Simulation summary

Calculations on O6ScTaZr (P42nm, #102) with HSE06 hybrid DFT yield a unit-cell parameter a of 4.792 Å, a c of 9.501 Å, a volumetric mass density of 6.290 g/cm^3, a mean distance to the closest neighbouring atom of 2.011 Å and a smallest interatomic separation of 1.981 Å. With HSE06 hybrid DFT, we obtain for Te at the S position (site 4 of 4) in ordered In0.75Ga0.25S (Pm, #6) (1/16 substitution) a substitution energy E_sub of 0.8 eV. With HSE06 hybrid DFT, we obtain for Si at the P position in AsCdGeP (Cc, #9) (1/8 substitution) (remark: doubtful: it includes the strain energy of another functional's geometry) a substitution energy E_sub of 1.7 eV. With PET-MAD-S 1.6 (machine-learned potential), we obtain for Sr2CuGa (R3m) a bulk modulus B of 28 GPa. With DFT (PBEsol), we obtain for AgAlS4Zn2 (I-42m, #121) a bulk modulus B of 77 GPa. Calculations on As4BeMgSn2 (I-4, #82) with r2SCAN meta-GGA yield a formation energy from the elements of -0.3 eV atom⁻¹. With r2SCAN meta-GGA, we obtain for the (110) surface plane of Cl6Cs2Mn (Fm-3m, #225) (slab thickness = 7.2 Å) a surface energy γ of 0.1 J/m². With DFT (PBEsol), we obtain for Cd6S2Se3Te (P3m1) a calculated HOMO-LUMO energy gap ΔEHL of 0.000 eV.